Simulation summary

According to r2SCAN-D4//ωB97X-D3(BJ), gaseous SePh2 (name: diphenylselenium) (remark: not checked against measurements) has a vertical ionization energy of 7.43 eV and an adiabatic ionization energy (AIE) of 7.28 eV.

At the ωB97M-V//ωB97X-D3(BJ) level, gaseous Co(NO) (name: nitrosylcobalt) (remark: the double hybrid and the other functionals disagree; a ground state's spin is unsure; spin-contaminated; lacks the spin-orbit correction) shows a vertical ionization energy of 7.35 eV.

At the r2SCAN-D4//ωB97X-D3(BJ) level, gaseous RuH(iPr-amd)(CO)2 (name: dicarbonyl(N,N'-diisopropylacetamidinato)hydridoruthenium) (remark: not checked against measurements) shows a vertical ionization energy of 7.11 eV, an adiabatic ionization energy (AIE) of 6.89 eV, a vertical electron affinity (VEA) of 0.66 eV, an adiabatic electron affinity (AEA) of 1.02 eV and an anion vertical detachment energy of 1.69 eV.

According to CCSD(T)//ωB97X-D3(BJ), gaseous As(SMe)3 (name: tris(methanethiolato)arsine) (remark: not checked against measurements) has a vertical ionization energy of 8.49 eV, an adiabatic ionization energy (AIE) of 8.14 eV, an adiabatic electron affinity (AEA) of 0.43 eV and an anion vertical detachment energy of 1.53 eV.

At the B2GP-PLYP-D3(BJ)//ωB97X-D3(BJ) level, gaseous Sc(NH2)(OiPr)2 (name: amidodiisopropoxoscandium) (remark: not checked against measurements) shows a vertical ionization energy of 8.76 eV, an adiabatic ionization energy (AIE) of 8.09 eV, an adiabatic electron affinity (AEA) of 0.21 eV and an anion vertical detachment energy of 0.42 eV.

At the B2GP-PLYP-D3(BJ)//ωB97X-D3(BJ) level, gaseous VCl3(NEt2) (name: trichloro(diethylamido)vanadium) (remark: not checked against measurements; spin-contaminated) shows a vertical ionization energy of 7.96 eV, a vertical electron affinity (VEA) of 2.86 eV and an adiabatic electron affinity (AEA) of 3.41 eV.

At the CCSD(T)//ωB97X-D3(BJ) level, gaseous Cr(C6H6) (name: (benzene)chromium) (remark: not checked against measurements) shows a vertical ionization energy of 5.41 eV, an adiabatic ionization energy (AIE) of 5.18 eV, a vertical electron affinity (VEA) of 0.06 eV, an EA_ad (anion is a loosely bound fragment complex) of 0.47 eV and a vertical detachment energy (VDE) of the anion as a loosely bound fragment complex of 0.75 eV.

According to PBE0-D3(BJ)//ωB97X-D3(BJ), gaseous SeCl(OSiMe3) (name: chloro(trimethylsiloxo)selenium) (remark: not checked against measurements) has a vertical ionization energy of 8.50 eV, an adiabatic ionization energy (AIE) of 8.03 eV, a vertical electron affinity (VEA) of 0.19 eV, an adiabatic electron affinity (AEA) of 1.84 eV and an anion vertical detachment energy of 3.38 eV.

According to r2SCAN-D4//ωB97X-D3(BJ), gaseous MnOCl2 (name: dichlorooxomanganese) (remark: not checked against measurements; this method's vertical and adiabatic electronic energies are in an impossible order, so at least one is poor) has a vertical ionization energy of 10.26 eV and an IE_ad (rearranged cation structure) of 10.69 eV.

At the CCSD(T)//ωB97X-D3(BJ) level, gaseous InMe3(OMe2) (name: (dimethyl ether)trimethylindium) (remark: not checked against measurements) shows a vertical ionization energy of 8.55 eV and an adiabatic ionization energy (AIE) of 7.48 eV.

At the CCSD(T)//ωB97X-D3(BJ) level, gaseous SeCl(OtBu) (name: (tert-butoxo)chloroselenium) (remark: not checked against measurements) shows a vertical ionization energy of 8.68 eV, an adiabatic electron affinity (AEA) of 1.64 eV and an anion vertical detachment energy of 3.45 eV.

At the r2SCAN-D4//ωB97X-D3(BJ) level, gaseous IrCp(NCMe) (name: (acetonitrile)(cyclopentadienyl)iridium) (remark: not checked against measurements) shows a vertical ionization energy of 7.54 eV, an IE_ad (rearranged cation structure) of 6.98 eV, a vertical electron affinity (VEA) of 0.25 eV and an anion vertical detachment energy of 0.84 eV.

At the ωB97M-V//ωB97X-D3(BJ) level, gaseous NbCl4(OiPr) (name: tetrachloro(isopropoxo)niobium) (remark: not checked against measurements) shows a vertical ionization energy of 10.56 eV, a vertical electron affinity (VEA) of 1.93 eV, an adiabatic electron affinity (AEA) of 2.96 eV and an anion vertical detachment energy of 3.21 eV.

According to B2GP-PLYP-D3(BJ)//ωB97X-D3(BJ), gaseous Nb(O)HEt2 (name: diethylhydridooxoniobium) (remark: not checked against measurements) has a vertical ionization energy of 8.80 eV, an IE_ad (rearranged cation structure) of 7.06 eV, an adiabatic EA (anion rearranges during geometry optimization) of 0.63 eV and a VDE of the rearranged anion of 1.04 eV.

According to r2SCAN-D4//ωB97X-D3(BJ), gaseous LaCl3(py) (name: trichloro(pyridine)lanthanum) (remark: not checked against measurements) has a vertical ionization energy of 9.51 eV, an adiabatic ionization energy (AIE) of 9.16 eV, a vertical electron affinity (VEA) of 1.03 eV, an adiabatic electron affinity (AEA) of 1.59 eV and an anion vertical detachment energy of 1.93 eV.

At the B2GP-PLYP-D3(BJ)//ωB97X-D3(BJ) level, gaseous Y(OH)(OiPr)2 (name: hydroxodiisopropoxoyttrium) (remark: not checked against measurements) shows a vertical ionization energy of 9.40 eV, an adiabatic ionization energy (AIE) of 8.62 eV, a vertical electron affinity (VEA) of 0.21 eV, an adiabatic electron affinity (AEA) of 0.44 eV and an anion vertical detachment energy of 0.65 eV.

At the PBE0-D3(BJ)//ωB97X-D3(BJ) level, gaseous Sc(NEtMe)2(OH) (name: bis(ethylmethylamido)(hydroxo)scandium) (remark: not checked against measurements) shows a vertical ionization energy of 7.20 eV, an IE_ad (rearranged cation structure) of 6.67 eV, an adiabatic electron affinity (AEA) of 0.32 eV and an anion vertical detachment energy of 0.63 eV.

According to CCSD(T)//ωB97X-D3(BJ), gaseous GeMe2(iPr) (name: isopropyldimethylgermanium) (remark: not checked against measurements) has a vertical ionization energy of 7.14 eV, an adiabatic ionization energy (AIE) of 6.23 eV, a vertical electron affinity (VEA) of 0.63 eV, an adiabatic electron affinity (AEA) of 1.36 eV and an anion vertical detachment energy of 1.86 eV.

At the r2SCAN-D4//ωB97X-D3(BJ) level, gaseous YCl3(NMe3) (name: trichloro(trimethylamine)yttrium) (remark: not checked against measurements) shows a vertical ionization energy of 9.83 eV, a first adiabatic ionization energy (cation fragmented but still loosely held together) of 8.66 eV, an adiabatic electron affinity (AEA) of 0.34 eV and an anion vertical detachment energy of 0.83 eV.

According to B2GP-PLYP-D3(BJ)//ωB97X-D3(BJ), gaseous SeCl(NiPr2) (name: chloro(diisopropylamido)selenium) (remark: not checked against measurements) has a vertical ionization energy of 8.37 eV, an EA_ad (anion is a loosely bound fragment complex) of 1.82 eV and a vertical detachment energy (VDE) of the anion as a loosely bound fragment complex of 4.21 eV.